Simulation summary

scalar-relativistic CCSD(T) predicts that an isolated Ca⁰–Xe⁰ atom pair (lowest electronic state obtained, classical binary collision, repulsive part of the potential only, energy in the centre-of-mass frame) (remark: not checked against measurements) has a diffusion cross section at 100 eV of 5.36 Å², a diffusion cross section at 300 eV of 3.07 Å², a diffusion cross section at 1000 eV of 1.49 Å² and a diffusion cross section at 3000 eV of 0.736 Å².
scalar-relativistic Hartree-Fock predicts that an isolated K⁰–Y⁰ atom pair (lowest electronic state obtained, classical binary collision, repulsive part of the potential only, energy in the centre-of-mass frame) (remark: not checked against measurements) has a diffusion cross section at 100 eV of 4.58 Å², a diffusion cross section at 300 eV of 2.60 Å², a diffusion cross section at 1000 eV of 1.26 Å² and a diffusion cross section at 3000 eV of 0.600 Å².
scalar-relativistic CCSD(T) predicts that an isolated Re⁰–Hg⁰ atom pair (lowest electronic state obtained, classical binary collision, repulsive part of the potential only, energy in the centre-of-mass frame) (remark: not checked against measurements; less sure, as one determinant describes the pair poorly) has a diffusion cross section at 100 eV of 5.85 Å² and a diffusion cross section at 300 eV of 3.81 Å².
scalar-relativistic ωB97M-V predicts that an isolated pair of neutral He and Te atoms (lowest electronic state found, classical scattering by the repulsive part of the potential, by centre-of-mass energy) (remark: not checked against measurements) has a diffusion cross section at 100 eV of 1.82 Å², a diffusion cross section at 300 eV of 0.918 Å², a diffusion cross section at 1000 eV of 0.369 Å² and a diffusion cross section at 3000 eV of 0.138 Å².
scalar-relativistic LDA gives an isolated Ge⁰–Os⁰ atom pair (lowest electronic state obtained, classical binary collision, repulsive part of the potential only, energy in the centre-of-mass frame) (remark: not checked against measurements) a diffusion cross section at 100 eV of 4.52 Å², a diffusion cross section at 300 eV of 2.94 Å², a diffusion cross section at 1000 eV of 1.68 Å² and a diffusion cross section at 3000 eV of 0.950 Å².
scalar-relativistic ωB97M-V predicts that an isolated Na⁰–Cs⁰ atom pair (lowest electronic state obtained, classical binary collision, repulsive part of the potential only, energy in the centre-of-mass frame) (remark: not checked against measurements; the basis may hold a barely bound electron too tightly) has a diffusion cross section at 3000 eV of 0.528 Å².
scalar-relativistic CCSD(T) gives an isolated H⁰–Te⁰ atom pair (lowest electronic state obtained, classical binary collision, repulsive part of the potential only, energy in the centre-of-mass frame) (remark: not checked against measurements) a diffusion cross section at 100 eV of 1.21 Å², a diffusion cross section at 300 eV of 0.559 Å², a diffusion cross section at 1000 eV of 0.207 Å² and a diffusion cross section at 3000 eV of 0.0668 Å².
scalar-relativistic LDA predicts that an isolated Mg⁰–Pt⁰ atom pair (lowest electronic state obtained, classical binary collision, repulsive part of the potential only, energy in the centre-of-mass frame) (remark: not checked against measurements) has a diffusion cross section at 100 eV of 3.77 Å², a diffusion cross section at 300 eV of 2.32 Å², a diffusion cross section at 1000 eV of 1.21 Å² and a diffusion cross section at 3000 eV of 0.606 Å².
scalar-relativistic r2SCAN predicts that an isolated Br⁰–Sb⁰ atom pair (lowest electronic state obtained, classical binary collision, repulsive part of the potential only, energy in the centre-of-mass frame) (remark: not checked against measurements) has a diffusion cross section at 100 eV of 5.11 Å², a diffusion cross section at 300 eV of 3.18 Å², a diffusion cross section at 1000 eV of 1.77 Å² and a diffusion cross section at 3000 eV of 0.923 Å².
scalar-relativistic LDA predicts that an isolated Cr⁰–Co⁰ atom pair (lowest electronic state obtained, classical binary collision, repulsive part of the potential only, energy in the centre-of-mass frame) (remark: not checked against measurements) has a diffusion cross section at 100 eV of 2.86 Å², a diffusion cross section at 300 eV of 1.82 Å², a diffusion cross section at 1000 eV of 1.01 Å² and a diffusion cross section at 3000 eV of 0.529 Å².
scalar-relativistic MP2 predicts that an isolated K⁰–I⁰ atom pair (lowest electronic state obtained, classical binary collision, repulsive part of the potential only, energy in the centre-of-mass frame) (remark: not checked against measurements) has a diffusion cross section at 100 eV of 5.11 Å², a diffusion cross section at 300 eV of 2.97 Å², a diffusion cross section at 1000 eV of 1.46 Å² and a diffusion cross section at 3000 eV of 0.714 Å².
scalar-relativistic Hartree-Fock predicts that an isolated Br⁰–Lu⁰ atom pair (lowest electronic state obtained, classical binary collision, repulsive part of the potential only, energy in the centre-of-mass frame) (remark: not checked against measurements) has a diffusion cross section at 100 eV of 5.05 Å², a diffusion cross section at 300 eV of 3.12 Å², a diffusion cross section at 1000 eV of 1.73 Å² and a diffusion cross section at 3000 eV of 0.964 Å².
scalar-relativistic ωB97M-V predicts that an isolated Co⁰–Ba⁰ atom pair (lowest electronic state obtained, classical binary collision, repulsive part of the potential only, energy in the centre-of-mass frame) (remark: not checked against measurements) has a diffusion cross section at 100 eV of 4.13 Å², a diffusion cross section at 300 eV of 2.71 Å², a diffusion cross section at 1000 eV of 1.54 Å² and a diffusion cross section at 3000 eV of 0.817 Å².
scalar-relativistic CCSD(T) gives an isolated He⁰–Mn⁰ atom pair (lowest electronic state obtained, classical binary collision, repulsive part of the potential only, energy in the centre-of-mass frame) (remark: not checked against measurements) a diffusion cross section at 100 eV of 1.20 Å², a diffusion cross section at 300 eV of 0.564 Å², a diffusion cross section at 1000 eV of 0.221 Å² and a diffusion cross section at 3000 eV of 0.0742 Å².
scalar-relativistic r2SCAN gives an isolated Kr⁰–Te⁰ atom pair (lowest electronic state obtained, classical binary collision, repulsive part of the potential only, energy in the centre-of-mass frame) (remark: not checked against measurements) a diffusion cross section at 100 eV of 5.46 Å², a diffusion cross section at 300 eV of 3.34 Å², a diffusion cross section at 1000 eV of 1.83 Å² and a diffusion cross section at 3000 eV of 0.954 Å².
scalar-relativistic PBE0 gives an isolated V⁰–Ir⁰ atom pair (lowest electronic state obtained, classical binary collision, repulsive part of the potential only, energy in the centre-of-mass frame) (remark: not checked against measurements) a diffusion cross section at 100 eV of 3.96 Å², a diffusion cross section at 300 eV of 2.64 Å², a diffusion cross section at 1000 eV of 1.54 Å² and a diffusion cross section at 3000 eV of 0.838 Å².
scalar-relativistic ωB97M-V predicts that an isolated Kr⁰–Ru⁰ atom pair (lowest electronic state obtained, classical binary collision, repulsive part of the potential only, energy in the centre-of-mass frame) (remark: not checked against measurements) has a diffusion cross section at 100 eV of 4.70 Å², a diffusion cross section at 300 eV of 3.01 Å², a diffusion cross section at 1000 eV of 1.65 Å² and a diffusion cross section at 3000 eV of 0.858 Å².
scalar-relativistic CCSD(T) predicts that an isolated As⁰–Zr⁰ atom pair (lowest electronic state obtained, classical binary collision, repulsive part of the potential only, energy in the centre-of-mass frame) (remark: not checked against measurements) has a diffusion cross section at 100 eV of 4.55 Å², a diffusion cross section at 300 eV of 2.78 Å², a diffusion cross section at 1000 eV of 1.48 Å² and a diffusion cross section at 3000 eV of 0.790 Å².
scalar-relativistic CCSD(T) gives an isolated Cr⁰–Pd⁰ atom pair (lowest electronic state obtained, classical binary collision, repulsive part of the potential only, energy in the centre-of-mass frame) (remark: not checked against measurements; less sure, as one determinant describes the pair poorly) a diffusion cross section at 100 eV of 3.83 Å², a diffusion cross section at 300 eV of 2.43 Å², a diffusion cross section at 1000 eV of 1.37 Å² and a diffusion cross section at 3000 eV of 0.725 Å².
scalar-relativistic Hartree-Fock gives an isolated pair of neutral Te and Pb atoms (lowest electronic state found, classical scattering by the repulsive part of the potential, by centre-of-mass energy) (remark: not checked against measurements) a diffusion cross section at 100 eV of 6.17 Å², a diffusion cross section at 300 eV of 4.05 Å², a diffusion cross section at 1000 eV of 2.37 Å² and a diffusion cross section at 3000 eV of 1.31 Å².
scalar-relativistic r2SCAN gives an isolated pair of neutral Ag and Hf atoms (lowest electronic state found, classical scattering by the repulsive part of the potential, by centre-of-mass energy) (remark: not checked against measurements) a diffusion cross section at 100 eV of 5.02 Å², a diffusion cross section at 300 eV of 3.30 Å², a diffusion cross section at 1000 eV of 1.95 Å² and a diffusion cross section at 3000 eV of 1.11 Å².
scalar-relativistic ωB97M-V gives an isolated K⁰–Sb⁰ atom pair (lowest electronic state obtained, classical binary collision, repulsive part of the potential only, energy in the centre-of-mass frame) (remark: not checked against measurements) a diffusion cross section at 100 eV of 4.80 Å², a diffusion cross section at 300 eV of 2.82 Å², a diffusion cross section at 1000 eV of 1.43 Å² and a diffusion cross section at 3000 eV of 0.700 Å².
scalar-relativistic PBE0 gives an isolated Cs⁰–Tl⁰ atom pair (lowest electronic state obtained, classical binary collision, repulsive part of the potential only, energy in the centre-of-mass frame) (remark: not checked against measurements) a diffusion cross section at 100 eV of 6.33 Å², a diffusion cross section at 300 eV of 4.07 Å², a diffusion cross section at 1000 eV of 2.36 Å² and a diffusion cross section at 3000 eV of 1.32 Å².
scalar-relativistic r2SCAN predicts that an isolated Zn⁰–Pd⁰ atom pair (lowest electronic state obtained, classical binary collision, repulsive part of the potential only, energy in the centre-of-mass frame) (remark: not checked against measurements) has a diffusion cross section at 100 eV of 4.25 Å², a diffusion cross section at 300 eV of 2.68 Å², a diffusion cross section at 1000 eV of 1.46 Å² and a diffusion cross section at 3000 eV of 0.792 Å².
scalar-relativistic Hartree-Fock predicts that a free pair of neutral oxygen atoms (lowest electronic state obtained, classical binary collision, repulsive part of the potential only, energy in the centre-of-mass frame) (remark: not checked against measurements; the basis may hold a barely bound electron too tightly) has a diffusion cross section at 100 eV of 1.23 Å², a diffusion cross section at 300 eV of 0.697 Å², a diffusion cross section at 1000 eV of 0.295 Å² and a diffusion cross section at 3000 eV of 0.101 Å².
scalar-relativistic ωB97M-V predicts that an isolated H⁰–Rh⁰ atom pair (lowest electronic state obtained, classical binary collision, repulsive part of the potential only, energy in the centre-of-mass frame) (remark: not checked against measurements) has a diffusion cross section at 100 eV of 1.03 Å², a diffusion cross section at 300 eV of 0.510 Å², a diffusion cross section at 1000 eV of 0.182 Å² and a diffusion cross section at 3000 eV of 0.0577 Å².
scalar-relativistic Hartree-Fock gives an isolated Mg⁰–Te⁰ atom pair (lowest electronic state obtained, classical binary collision, repulsive part of the potential only, energy in the centre-of-mass frame) (remark: not checked against measurements; the basis may hold a barely bound electron too tightly) a diffusion cross section at 3000 eV of 0.546 Å².
scalar-relativistic ωB97M-V gives an isolated H⁰–Br⁰ atom pair (lowest electronic state obtained, classical binary collision, repulsive part of the potential only, energy in the centre-of-mass frame) (remark: not checked against measurements) a diffusion cross section at 100 eV of 0.922 Å², a diffusion cross section at 300 eV of 0.405 Å², a diffusion cross section at 1000 eV of 0.141 Å² and a diffusion cross section at 3000 eV of 0.0450 Å².
scalar-relativistic MP2 gives an isolated Xe⁰–Au⁰ atom pair (lowest electronic state obtained, classical binary collision, repulsive part of the potential only, energy in the centre-of-mass frame) (remark: not checked against measurements) a diffusion cross section at 100 eV of 5.91 Å² and a diffusion cross section at 300 eV of 3.94 Å².
scalar-relativistic CCSD(T) gives an isolated Li⁰–C⁰ atom pair (lowest electronic state obtained, classical binary collision, repulsive part of the potential only, energy in the centre-of-mass frame) (remark: not checked against measurements) a diffusion cross section at 100 eV of 0.749 Å², a diffusion cross section at 300 eV of 0.323 Å², a diffusion cross section at 1000 eV of 0.101 Å² and a diffusion cross section at 3000 eV of 0.0260 Å².
scalar-relativistic LDA predicts that an isolated Zr⁰–Te⁰ atom pair (lowest electronic state obtained, classical binary collision, repulsive part of the potential only, energy in the centre-of-mass frame) (remark: not checked against measurements) has a diffusion cross section at 100 eV of 5.53 Å², a diffusion cross section at 300 eV of 3.44 Å², a diffusion cross section at 1000 eV of 1.88 Å² and a diffusion cross section at 3000 eV of 1.01 Å².
scalar-relativistic LDA predicts that an isolated Mn⁰–Cd⁰ atom pair (lowest electronic state obtained, classical binary collision, repulsive part of the potential only, energy in the centre-of-mass frame) (remark: not checked against measurements) has a diffusion cross section at 100 eV of 4.26 Å², a diffusion cross section at 300 eV of 2.58 Å², a diffusion cross section at 1000 eV of 1.40 Å² and a diffusion cross section at 3000 eV of 0.750 Å².